First-principles data

With HSE06-D3(BJ)//r2SCAN+rVV10, we obtain for the reaction SiH2(g) + Cl* → SiH2Cl* (insertion in a surface bond) at a surface Si atom on Cl-covered Si(001)-2×1 (2.36 nm² cell) (remark: not checked against measurements; a structure isn't fully relaxed) an E(product) − E(separated reactants) of -2.93 eV. Calculations on the reaction Al(hfac)(CH3)* → Al(CH3)* + hfac* on Rh(211) (hfac: hexafluoroacetylacetonate) with r2SCAN+rVV10//rev-vdW-DF2 (remark: this method puts whole depositions too far uphill; the slab's lower magnetic state isn't used) yield a reaction energy with each species adsorbed separately of 0.77 eV. With RPBE//rev-vdW-DF2, we obtain for H2(ads) → 2 H(ads) on Mo(110) covered with 1.1 C6H6 nm⁻² (1.75 nm² cell) (remark: not checked against measurements) a reaction energy with each species adsorbed separately of -0.99 eV. With rev-vdW-DF2//r2SCAN+rVV10, we obtain for the reaction Mo(CO)6 → Mo(CO)5* + CO on amorphous TiO2 with 4.1×10¹⁴ OH/cm² (1.46 nm² cell) (remark: not checked against measurements; one patch of a glass that a learned potential made) a reaction energy with the products still adsorbed, referenced to the separated reactants of 0.23 eV, a ΔE, separated reactants → separated products of 0.42 eV and a reaction energy for desorption of the gaseous product of 0.19 eV. With RPBE//r2SCAN+rVV10, we obtain for the etch step *Zn + *OH + HBr(g) → *Zn-Br + H2O(g) (HBr turning OH into H2O, with its Br going to Zn) on OH-covered amorphous InGaZnO4 (6.9 nm⁻²) (1.16 nm² cell) (remark: not checked against measurements; one patch of a glass that a learned potential made; the surface is metastable, as it has a lower form) an E_rxn, isolated reactants to isolated products of -0.84 eV, a reaction energy from the separated reactants to the adsorbed products, before desorption of -0.26 eV and a desorption energy of the gaseous reaction product of -0.58 eV. With rev-vdW-DF2//r2SCAN+rVV10, we obtain for the reaction [C4H9S]* + MoOCl4 → Cl* + [C4H9S]MoOCl3 at a full inhibitor layer of butanethiol (bound by BuSH → C4H9S* + ½ H2; 5.6 per nm²) on pristine (100) surface of TiN (1.78 nm² cell) (remark: not checked against measurements; in the adsorbed product the ligand only bridges to the surface; other bonds change too; the reference layer relaxed to a lower form) a reaction energy with the products still adsorbed, referenced to the separated reactants of 0.34 eV. Calculations on the etch step (*Ge)2(*SiF)GeF → the surface without it + GeF2(g) (GeF2 leaving, with its neighbour's F) on Si0.5Ge0.5(100) (2×1) reconstruction with one F on each atom of the dimers (1.22 nm² cell) with rev-vdW-DF2//r2SCAN+rVV10 (remark: r2SCAN+rVV10 missed its lab check on desorption; for the first to leave a perfect terrace; one random arrangement of the alloy) yield an overall reaction energy to the desorbed products of 3.57 eV and a desorption energy of the gaseous reaction product of 0.72 eV. Calculations on surface decomposition of SiCl2F2* to SiCl2F* + F* on the Si termination of NiSi2(111) with RPBE//rev-vdW-DF2 (remark: not checked against measurements) yield a reaction energy with each species adsorbed separately of -0.56 eV. Calculations on the reaction Co(cyclo[C(CHCH3)CHCHCHCH])(EtCp)* → Co(EtCp)* + cyclo[C(CHCH3)CHCHCHCH]* on Si-terminated CoSi2(111) with optB88-vdW//rev-vdW-DF2 (remark: this method puts whole depositions too far uphill) yield a reaction energy with each species adsorbed separately of -1.27 eV. Calculations on *SiCl2I2 → *SiCl2I + *I on the Ni/Si-terminated NiSi(111) facet with r2SCAN+rVV10//rev-vdW-DF2 (remark: not checked against measurements) yield a reaction energy with each species adsorbed separately of -1.93 eV. Calculations on the reaction Co(C2H5)Cl* → CoCl* + C2H5* on Al/Co-terminated CoAl(110) with r2SCAN+rVV10//rev-vdW-DF2 (remark: this method puts whole depositions too far uphill; the energy of spin polarization is rev-vdW-DF2's; the program warned about an electronic state; the slab's lower magnetic state isn't used) yield a reaction energy with each species adsorbed separately of -0.37 eV. With RPBE//rev-vdW-DF2, we obtain for cyclo[C(CH2CH3)(O)CCCCH]* → CH3CH2C(C)(O)CHCC* on Ru(10-15) (remark: not checked against measurements) a reaction energy with each species adsorbed separately of -1.02 eV. Calculations on the reaction O-H* + MoCl5 → O-MoCl4* + HCl at a full inhibitor layer of ethanol (bound by EtOH + OH* → C2H5O* + H2O; 3.4 per nm²), less one molecule per cell, on a-MoO3 with 4.1 OH/nm² (Mo native oxide model) (1.46 nm² cell) with HSE06-D3(BJ)//r2SCAN+rVV10 (remark: not checked against measurements; one patch of a glass that a learned potential made; the separated products may be too high) yield a ΔE, separated reactants → separated products of -0.99 eV. With r2SCAN+rVV10//rev-vdW-DF2, we obtain for the reaction Ni(acac)2* + H* → Ni(acac)* + Hacac* on Ni(111) (Hacac: acetylacetone (enol), acac: acetylacetonate) (remark: this method puts whole depositions too far uphill; its magnetic state may differ from rev-vdW-DF2's) a reaction energy with each species adsorbed separately of 0.92 eV. Calculations on the reaction Si(nBu)(OH)3 → C4H11O3Si* + H* (by O-H scission; Si(nBu)(OH)3 = butyltrihydroxysilane) on amorphous HfO2 with 6.7×10¹⁴ OH/cm² (1.19 nm² cell) with ωB97M-V//r2SCAN+rVV10 (remark: not checked against measurements; one patch of a glass that a learned potential made; other bonds change too; the product is barely a minimum) yield a reaction energy with the products still adsorbed, referenced to the separated reactants of -1.67 eV. Calculations on *SiHCH3 → *SiCH3 + *H on the Co/Si-terminated CoSi(100) facet with rev-vdW-DF2 (remark: not checked against measurements) yield a reaction energy with each species adsorbed separately of 0.29 eV. Calculations on RuCl(CO)2(a) → RuCl(CO)(a) + CO(a) on the (110) face of CsCl-prototype RuSi terminated by both Ru and Si with RPBE//rev-vdW-DF2 (remark: this method puts whole depositions too far uphill) yield a reaction energy with each species adsorbed separately of -0.12 eV. With r2SCAN+rVV10//rev-vdW-DF2, we obtain for bond cleavage in adsorbed MoOCl2 yielding MoCl2* + O* on the Mo/Si termination of tetragonal MoSi2(110) (remark: this method puts whole depositions too far uphill) a reaction energy with each species adsorbed separately of -0.02 eV. Calculations on *CNH → *CN + *H on the Al/Rh-terminated RhAl(110) facet with RPBE//rev-vdW-DF2 (remark: not checked against measurements) yield a reaction energy with each species adsorbed separately of 0.10 eV. Calculations on the reaction C6H18NSi2* + H2O → SiMe3(NHSiMe3) + OH* at a full inhibitor layer of hexamethyldisilazane (bound by SiMe3(NHSiMe3) → Si2C6H18N* + ½ H2; 2.0 per nm²) on bare tungsten(110) (1.48 nm² cell) with RPBE//r2SCAN+rVV10 (remark: r2SCAN+rVV10 missed its lab check on layers' densities and losses; some of the layer's molecules broke further as it was packed) yield a reaction energy with the products still adsorbed, referenced to the separated reactants of -1.85 eV, a ΔE, separated reactants → separated products of -2.82 eV, an annealed-surface reaction energy, separated reactants to separated products of -3.00 eV and a reaction energy for desorption of the gaseous product of -0.97 eV. Calculations on the reaction [C4H9S]* + AlMe2(OiPr) → Me* + [C4H9S]AlMe(OiPr) (AlMe2(OiPr) = isopropoxodimethylaluminium) at a full inhibitor layer of butanethiol (bound by BuSH → C4H9S* + ½ H2; 6.1 per nm²), less one molecule per cell, on bare Cu(111) (1.48 nm² cell) with optB88-vdW//r2SCAN+rVV10 (remark: not checked against measurements; the separated products may be too high) yield a ΔE, separated reactants → separated products of 1.02 eV. With optB88-vdW//rev-vdW-DF2, we obtain for the surface reaction CCC(ads) → C2(ads) + C(ads) on aluminum-terminated γ-TiAl(110) (remark: not checked against measurements) a reaction energy with each species adsorbed separately of 0.29 eV. With RPBE//r2SCAN+rVV10, we obtain for the reaction BH3(g) → BH2* + H* (dissociative adsorption) at two neighbouring top atoms (bare Si and bare Si) on otherwise hydrogen-covered 4H-SiC(0001) (0.98 nm² cell) (remark: not checked against measurements; its electronic state is in doubt) an E(product) − E(separated reactants) of -2.36 eV. Calculations on the reaction Mo(PhEt)* + H2 → Mo(H2)* + PhEt (with further changes of bonds, with the co-reactant's H-H bond parted) on amorphous Si3N4 with 4.3 NH2 and 4.3 NH per nm², carrying the product of Mo(PhEt)2 → Mo(PhEt)* + PhEt (1.16 nm² cell) with rev-vdW-DF2//r2SCAN+rVV10 (remark: not checked against measurements; its edge-sharing tetrahedra may be unusually reactive; one patch of a glass that a learned potential made; other bonds change too; the precursor's own reaction is doubtful; the slab has a lower form) yield a reaction energy with the products still adsorbed, referenced to the separated reactants of 0.29 eV, a ΔE, separated reactants → separated products of 0.80 eV and a reaction energy for desorption of the gaseous product of 0.51 eV.